Q: What does DD-PBE0 on HSE06 geometries give for a vacancy of Si in β-Si3N4 [P63/m] (charge -3, spin 1/2, about Cs symmetry, nucleus: N with 3 Si at 1.73 Å, 2.81 Å from the atom with the most spin)?
A: The isotropic ¹⁴N hyperfine coupling a is 1.45 MHz, the axial ¹⁴N hyperfine coupling b (A∥ = a + 2b) is 0.91 MHz, the quadrupole coupling eQVzz/h of ¹⁴N is -2.58 MHz and the net spin on the atom (in its Voronoi cell) is 0.013 electrons.

Task: estimate the DD-PBE0 on HSE06 geometries result for the Hᵢ defect in GaN (charge 0, spin 1/2, about C3v symmetry, nucleus: N with 4 Ga at 1.94 to 1.96 Å, 2.43 Å from the atom with the most spin, mean of 3 alike) (remark: this charge is never the stable one).
Answer: isotropic ¹⁴N hyperfine coupling a 9.51 MHz, axial ¹⁴N hyperfine coupling b (A∥ = a + 2b) 2.51 MHz, quadrupole coupling eQVzz/h of ¹⁴N -0.08 MHz and net spin on the atom (in its Voronoi cell) 0.044 electrons